α-cristobalite SiO2(101) with 4.9 single silanols per nm², reaction O-GaEt2* + O3 → O-GaEt(CH2CH2-OOOH)* (oxidant's insertion; following O-H* + GaEt3 → O-GaEt2* + C2H6; the grafted Ga is bonded to one O and one OH of the surface), 1.63 nm² cell by r²SCAN+rVV10 (remark: not checked against measurements; a higher saddle may lie on the way; a lower path may exist; an electron probably moves on adsorption; one determinant describes ozone poorly; the surface has already gained unpaired spins) → activation barrier from the adsorbed state 0.94 eV